Computed values

a-InGaZnO$_{4}$ obtained at a quenching rate of 270 K ps⁻¹, H atom (neighbours Ga at 1.53 Å (which has 3 O); nearest O at 2.58 and 2.63 Å) at an O vacancy holding one H (charge +1; as H on metal; the missing O was bonded to 1 In and 3 Zn; nearest metals Zn at 1.9 Å, Zn at 2.3 Å, In at 2.6 Å, Zn at 2.9 Å and Ga at 3.2 Å)
functional: LAK on r²SCAN geometries
remark: such values missed their lab check, which had only other elements; a learned potential made the glass; includes a lasting rearrangement of the glass
quadrupole coupling C_Q of ²H: 0.094 MHz
field-gradient asymmetry η: 0.02